Computed values

CuZnIn2 (P63/mmc), on the lattice of IrZnIn2 / DFT (PBEsol) (remark: doubtful) / density of states within about 0.2 eV of the Fermi energy 0.292 states/eV per atom
Ba3V2O8 (R-3m), +0.75% uniaxial strain along [1-100] / DFT (r2SCAN) / lowest optical-branch frequency at the BZ center (negative for an imaginary mode) 39.56 1/cm / mean electronic dielectric constant ε_∞ 3.674 / long-wavelength index of refraction (isotropic average) 1.917
Zr2Pt2PbSn (R3m) / DFT (r2SCAN) / atomic volume 22.1 Å³ per atom
Cd3In3P3SeS2 (Cm) / rev-vdW-DF2 / atomic volume 26.9 Å³ per atom